First-principles data

Ru2B3 (space group P63/mmc), holes by r2SCAN + SOC (remark: The undoped crystal's own electrons and holes change the coefficient by 10 μV/K or more up to 10²¹ per cm³ at 300 K, up to 10²¹ at 600 K and up to 10²¹ at 900 K, and the second set's often at heavier doping and lower temperature too. Those values hang on the overlap, and on giving electrons and holes the same relaxation time. r2SCAN can close a real gap) → (S²σ/τ)_max at T = 600 K 0.87 ×10¹⁰ W/(m K² s), (S²σ/τ)_max at T = 900 K 1.7 ×10¹⁰ W/(m K² s)
Pu₂CN₄ (space group P3̄m1, trigonal) by DFT-r2SCAN → average partial charge on plutonium by Bader partitioning 2.17 e, average partial charge on carbon by Bader partitioning 1.73 e, average partial charge on nitrogen by Bader partitioning -1.52 e
BeMgS₂ (space group I4̄2d, tetragonal), point defect Mgᵢ by r2SCAN with HSE06 band edges (remark: further charges may be stable) → transition level ε(+2/+1) measured from the VBM 3.21 eV, transition level ε(+2/+1) measured down from the CBM 0.98 eV, transition level ε(+1/0) measured from the VBM 3.48 eV, transition level ε(+1/0) measured down from the CBM 0.70 eV
VSb₂ (space group C2/m, monoclinic) by DFT-r2SCAN (remark: The state that began with all its spins parallel has lost its moments, and lies 5.8 meV per spin above this order in r2SCAN, which is far less than parallel spins do in the model. So its spins don't follow the model, and none of these values can be relied on) → Weiss temperature θW -310 K
cubic Si(111) on top of rhombohedral IrF₃(0001) by r2SCAN+rVV10 → interface dipole potential -1.22 eV
romarchite (SnO) by r2SCAN+rVV10 → electronic contribution to the thermal expansion coefficient -0.7 ppm/K
CrIrP (space group Pnma) by DFT-r2SCAN → main component Vzz of the EFG tensor at Ir -9.45 ×10²¹ V/m², EFG asymmetry parameter η at the Ir site 0.86
SbO₂F (space group Cc, monoclinic), point defect Mo(Sb) by r2SCAN with HSE06 band edges (remark: further charges may be stable) → transition level ε(+1/0) measured down from the CBM 0.58 eV
ferroelectric orthorhombic HfO₂, point defect Ru(Hf), growth conditions giving the lowest defect formation energy by r2SCAN with HSE06 band edges → ΔEf(q = -4) with the Fermi energy at the VBM 17.64 eV
GeOSe (space group P2₁/c, monoclinic), at 300 kelvin by r2SCAN+rVV10 → median phonon lifetime (heat-carrying modes, κ_max direction) 4.9 ps
MgBi₂Te₄ (space group R3̄m, rhombohedral), positive charge carriers (holes) by r2SCAN + SOC (remark: The undoped crystal's own electrons and holes change the coefficient by 10 μV/K or more up to 10¹⁸ per cm³ at 300 K, up to 10¹⁹ at 600 K and up to 10²⁰ at 900 K, and the second set's often at heavier doping and lower temperature too. Those values, of which some even have their sign reversed, hang on the gap, and on giving electrons and holes the same relaxation time. r2SCAN usually makes a gap too narrow. HSE06 gives these bands a gap of 0.16 eV) → (S²σ/τ)_max at room temperature 5.0 ×10¹⁰ W/(m K² s), (S²σ/τ)_max at T = 600 K 21 ×10¹⁰ W/(m K² s), (S²σ/τ)_max at T = 900 K 39 ×10¹⁰ W/(m K² s)
monolayer PbBi₂Te₄ stacked on monolayer WS₂ by r2SCAN+rVV10 → interface dipole energy -0.041 eV
MgSb₄Se₇ (space group C2/m, monoclinic) by HSE06 + SOC → intrinsic S at room temperature along the principal axis with the smallest σ -4 uV/K, intrinsic S at T = 600 K along the principal axis with the smallest σ 30 uV/K
Mn₄P₆N₁₂S (space group I4̄3m, cubic), at 600 kelvin by DFT-r2SCAN → κ_lat 12 W/(m·K), κ_lat (grain size 100 nm) 5.4 W/(m·K), lattice thermal diffusivity 4.1 mm²/s
orthopyroxene MgGeO₃, point defect Al(Ge), 8c site (0.19, 0.03, 0.84), most favorable growth conditions for this defect by r2SCAN with HSE06 band edges → ΔEf(q = 0) with the Fermi energy at the VBM 2.12 eV, ΔEf(q = -1) with the Fermi energy at the VBM 3.63 eV
CaBi2O4 (space group C2/m), Gd on Ca's site by r2SCAN with HSE06 band edges (remark: further charges may be stable; 4f levels left out) → transition level ε(+1/0) measured from the VBM 2.90 eV, transition level ε(+1/0) measured down from the CBM 0.02 eV